Calculated properties

O vacancy near the interface of monoclinic-phase HfO2(001) on an amorphous SiO2 layer, 0.2 Å into the monoclinic HfO2 from interface 1, at a site bonded to 2 Hf + 1 Si; DFT-r2SCAN (remark: one site in one model; the defect moves or rebonds away from this site; the same calculation in HSE06 missed its lab check); E(+2/0) − Ev, m-HfO2: 3.39 eV